Computed values

[CCSD(T)//ωB97X-D3(BJ)] fragmentation of vapor-phase ZrH₃(SH) on electron capture into a structurally rearranged ZrH₂(SH)⁻ ion and a neutral hydrogen atom (remark: not checked against measurements): thermochemical threshold energy at 0 K = -0.24 eV
[r²SCAN+rVV10] free-standing wurtzite (P6_3mc) ZnO(101̄0) slab with 6 cation layers, 2×1 in-plane cell, 1 excess O bonded as peroxide on each of the two surfaces per 34 Å² (remark: not checked against measurements; the k-mesh can miss a band edge): ionisation energy (mean of both faces) = 6.41 eV, electron affinity (mean of both faces) = 5.71 eV, computed band gap (counting any surface states) = 0.71 eV
[r2SCAN] peroxide-type STH defect (q = +2) in a-InGaZnO₄ (low density, 5.24 g cm⁻³), on atoms no more than a few Å from an O site at the VB top that originally had one Ga–O bond of 1.81 Å and Zn–O bonds of 1.93 and 1.95 Å (remark: a learned potential made the glass; not checked against measurements, and a related check on crystals missed; one site in one model; the holes would rather be in the valence band): transition level below conduction band (+2/0) = 1.78 eV, transition level above valence band (+2/0) = -0.43 eV
[ωB97X-D3(BJ)] gas-phase ligand-exchange intermediate (reactants HfCl₄ + BH₃, products HfHCl₃ + BH₂Cl), singlet, with both the reactant and the product bonds: entropy at 298 K and 1 bar relative to the separated reactants = -137.2 J/(mol K), Hf-B distance (additional bond between the two reactants) = 2.41 Å, Hf-B Mayer bond order (additional bond between the two reactants) = 0.34, Hf-H distance (additional bond between the two reactants) = 2.17 Å, Hf-H Mayer bond order (additional bond between the two reactants) = 0.25, total Hirshfeld charge on the first reactant's atoms = 0.10 e
[r²SCAN ΔSCF on r²SCAN+rVV10 geometries] clean Mo(110) surface, Al atom (bonded to O and 2 C, and to 2 Mo of the surface) of intact adsorbed AlMe2(OiPr), coverage = 0.89/nm2 (remark: its lab check passed, but had no case like this; its calibration, in a metal, may not carry over; at best metastable, as a reacted form is lower): core-level Al 2p3/2 binding energy (from the Fermi level, calibrated to one measured line) = 72.73 eV
[optB88-vdW//rev-vdW-DF2] reaction SiCH3* + H* → CH4* + Si* on Si-terminated hexagonal MoSi2(10-11) (remark: not checked against measurements): reaction energy (each species adsorbed separately) = 0.38 eV
[transition-state theory on r²SCAN+rVV10] amorphous SiO2 with 4.1 Si-CH3 per nm², HfCl4 adsorbed, 1.45 nm² cell (remark: not checked against measurements; one patch of a glass that a learned potential made; the slab may have a lower form): Arrhenius activation energy of molecular desorption (250 °C) = 0.83 eV, log10 of the prefactor of molecular desorption in s⁻¹ (250 °C) = 16.8, log10 of the rate constant of molecular desorption in s⁻¹ (150 °C) = 6.9, log10 of the rate constant of molecular desorption in s⁻¹ (250 °C) = 8.8, log10 of the rate constant of molecular desorption in s⁻¹ (350 °C) = 10.1, log10 of the rate constant of molecular desorption in s⁻¹ (450 °C) = 11.0
[PBE0-D3(BJ)//ωB97X-D3(BJ)] gas-phase dissociative electron attachment e⁻ + Ir(MeCp)(CO)2 → Ir(CO)2⁻ + MeCp (remark: not checked against measurements): thermochemical threshold energy at 0 K = 2.06 eV
[RPBE on rescaled r²SCAN geometries] Cu [Fm-3m], interstitial S, under 1 bar of S2, if no compound forms (remark: not checked against measurements): log10 of the solubility in S atoms per host atom (100 °C) = -32.5, log10 of the solubility in S atoms per host atom (400 °C) = -20.1, log10 of the solubility in S atoms per host atom (800 °C) = -14.4
[LDA] rutile TiO₂ codoped with 2 Y_Ti and 1 W_Ti per 8 f.u., stress-free orthorhombic cell (Imm2), most stable ordering examined, axes of the rutile prototype with a ≤ b (remark: not checked against measurements): lattice constant a = 4.707 Å, lattice constant b = 4.707 Å, lattice constant c = 3.122 Å, volume per formula unit = 34.50 Å³, largest deviation of a cell angle from 90° = 3.9 degrees
[transition-state theory on ωB97M-V//r²SCAN+rVV10] amorphous Al₂O₃ film surface with an areal OH density of 7.2/nm², Mo(CO)6 adsorbed on a full inhibitor layer of benzenethiol (bound by PhSH + OH* → C6H5S* + H2O; 2.7 per nm²), less one molecule per cell,, in-plane cell area 1.11 nm² (remark: not checked against measurements; a better pose may have been missed; one patch of a glass that a learned potential made; the slab has a lower form; with estimated vibrations): Arrhenius activation energy of molecular desorption (250 °C) = 0.67 eV, log10 of the rate constant of molecular desorption in s⁻¹ (150 °C) = 9.5, log10 of the rate constant of molecular desorption in s⁻¹ (250 °C) = 11.1, log10 of the rate constant of molecular desorption in s⁻¹ (350 °C) = 12.1
[PBEsol on r²SCAN+rVV10 geometries] perovskite SrTiO3 with 1 Sc for Ti and 1 Ta for Ti in 4 formula units, lowest arrangement found, stress-free, space group P1, pseudocubic axes a ≤ b ≤ c (remark: this method missed its lab check; its symmetry isn't settled): optical permittivity along a = 5.34, optical permittivity along b = 5.34, optical permittivity along c = 5.42
[r²SCAN+rVV10//rev-vdW-DF2] adlayer of atomic P on Ru/Si-terminated CsCl-type RuSi(110), slab cell with a surface area of 0.97 nm² (remark: not checked against measurements): mean formation energy per adsorbate (16.5 per nm², against PH3(g) and H2(g)) = -0.35 eV
[r²SCAN+rVV10//rev-vdW-DF2] B2 NiAl [Pm3̄m] (remark: not checked against measurements): harmonic free energy of formation at 200 °C = -0.661 eV/atom, harmonic free energy of formation at 300 °C = -0.660 eV/atom, harmonic free energy of formation at 400 °C = -0.659 eV/atom
[r2SCAN] Ti at the coincidence interface of Ru(0001) with β-Si₃N₄(0001), areal solute density 1/1.58 nm⁻², commensurate 25:3 surface cells, θ = 30°, ε(Si₃N₄) = 2.6%, 2.6% (remark: this method missed its lab check; an idealized interface, with no sites tried inside the Si3N4; includes a transfer of charge that parted faces wouldn't have): Rice-Wang change in the work of separation per solute atom (negative if embrittling) (solute on the Si3N4 fracture surface) = 1.10 eV, change in the work of separation per area (solute on the Si3N4 fracture surface) = 0.11 J/m²
[HSE06 on r²SCAN+rVV10 geometries] 16-formula-unit brookite TiO₂ cell containing 2 Ga in place of Ti and 1 vacant O site, lowest-energy config. found, stress σ = 0, s.g. P1 (remark: not checked against measurements; the brookite cell's phonons weren't tested): computed band gap = 4.00 eV
[ωB97M-V//ωB97X-D3(BJ)] bimolecular gas-phase exchange Rh(CH₂CHCH₂)₃ + Al(CH₃)₂Cl → Rh(CH₂CHCH₂)₂Cl + Al(CH₂CHCH₂)(CH₃)₂: Eckart tunneling factor at the highest transition state (100 °C) = 1, Eckart tunneling factor at the highest transition state (200 °C) = 1, Eckart tunneling factor at the highest transition state (300 °C) = 1, Eckart tunneling factor at the highest transition state (400 °C) = 1
[PBEsol + Boltzmann transport with a constant mean free path] body-centered cubic V, r2SCAN-relaxed structure (remark: the same calculation in r2SCAN missed its lab check): apparent carrier density from the size of the mean Hall coefficient at 295 K = 9.10 ×10²² cm⁻³, Hall mobility at 295 K per nm of mean free path = 1.99 cm²/(V s)
[transition-state theory on rev-vdW-DF2//r²SCAN+rVV10] amorphous Si3N4 with 4.3 NH2 and 4.3 NH per nm², reaction N-H* + Mo(NtBu)2(NMe2)2 → N-Mo(NtBu)2(NMe2)* + HNMe2 (Mo(NtBu)2(NMe2)2 = bis(tert-butylimido)bis(dimethylamido)molybdenum) at a full inhibitor layer of acetic acid (bound by AcOH + NH2* → C2H3O2* + NH3; 4.3 per nm²), 1.16 nm² cell, gas at 10 Pa (remark: not checked against measurements; an unconfirmed saddle; crowded by its periodic images; its edge-sharing tetrahedra may be unusually reactive; one patch of a glass that a learned potential made; the slab has a lower form; with estimated vibrations): log10 of the net rate per site in s⁻¹, ignoring competing reactions (150 °C) = -23.7, log10 of the net rate per site in s⁻¹, ignoring competing reactions (250 °C) = -20.2, log10 of the net rate per site in s⁻¹, ignoring competing reactions (350 °C) = -17.8
[PBE0-D3(BJ)//ωB97X-D3(BJ)] reaction BeBr₂(g) + e⁻ → BeBr(g) + Br⁻(g) (remark: not checked against measurements): thermochemical threshold energy at 0 K = 1.46 eV
[ωB97M-V//ωB97X-D3(BJ)] the gas-phase dissociative electron attachment e⁻ + Ru(PH3) → Ru⁻ + PH3 (remark: not checked against measurements; a species has a lower, rearranged form; an atom's spin-orbit lowering may be too small): thermochemical threshold energy at 0 K = 0.31 eV
[LC-ωPBE-D3(BJ)/SMD//B3LYP-D4 with no outer waters] the aqueous conversion of [NbOCl(OH)3(H2O)]⁻ (distorted octahedral, singlet) to [NbOCl(OH)3]⁻ (square pyramidal, singlet), balanced by liquid water (remark: not checked against measurements): standard Gibbs energy change at 25 °C = -4.3 kJ/mol
[RPBE on r²SCAN geometries] Pd [Fm3̄m], (111) coherent twin boundary, normal strain of −3% across the plane (negative = compressive), σ_⊥ held at the resulting value and its work included (remark: not checked against measurements): fault energy = 81.6 mJ/m²
[r2SCAN] (H₂)_i in a-InZnO (In:Zn = 2:1), mean of void-adjacent sites (remark: a learned potential made the glass; not checked against measurements; only 4 of 8 sites gave a value): lowest single-hop barrier (charge 0, from one H on metal and a hydroxyl to H2) = 0.59 eV, lowest single-hop barrier (charge 0, from H2 to one H on metal and a hydroxyl) = 0.54 eV, lowest single-hop barrier (charge 0, H2 moves to another place) = 0.89 eV